Computed values

We ran hybrid DFT (HSE06) on the (100) surface of Ag1 As1 Li2 S4 (I4̄2m) (film thickness 8.3 Å) and found that its average nearest-neighbour interatomic distance is 2.236 Å, its slab thickness between the outermost nuclei is 8.390 Å and its closest atom–atom distance is 2.123 Å.
We ran DFT (r2SCAN) on the (112̄0) surface of C1 Hf2 (R3̄m) (film thickness 8.2 Å) and found that its average nearest-neighbour interatomic distance is 2.190 Å, its slab thickness between the outermost nuclei is 6.513 Å and its closest atom–atom distance is 2.132 Å.
When the (110) surface of Ir1 Ti1 Zn2 (F4̄3m) (film thickness 12.9 Å) is calculated with DFT-PBEsol (remark: doubtful: the cells may differ in a second way, such as a distortion that only some of them made, so their differences needn't come from the stated change), the surface energy is 1.72 J m-2.
When the (100) surface of Na1 O1 (Immm) (film thickness 12.5 Å) is calculated with vdW-DF-C09, the valence band maximum below the vacuum level is 2.89 eV.